Simulation summary

| Compound | Symmetry | Case | Method | Workfunction [eV] | experiment |
|---|---|---|---|---|---|
| Ta3 W1(221) surface | Pm-3n | - | DFT-r2SCAN | 3.92 | - |
| ScZn2 | P63/mmc | (11-20) surface | DFT-r2SCAN | 4.33 | - |
| Al12 C12 V1 Y3(0001) surface | P-3m1 | - | DFT-r2SCAN | 2.33 | - |
| ordered Zr0.5Ti0.5CrGe(110) surface | I4mm | - | DFT-r2SCAN | 4.03 | - |
| B1 O1 Ti3(130) surface | Cmcm | - | DFT-PBEsol | 3.83 | - |
| Cs1 Fe1 Se2(111) surface | C2/c | - | DFT-r2SCAN | 3.97 | - |
| Co4 Rh1(121) surface | I4/m | - | DFT-r2SCAN | 5.03 | - |
| α-molybdenum disilicide(110) surface | I4/mmm | - | DFT-PBEsol | 4.24 | MoSi2 (I4/mmm): work function 4.73 eV |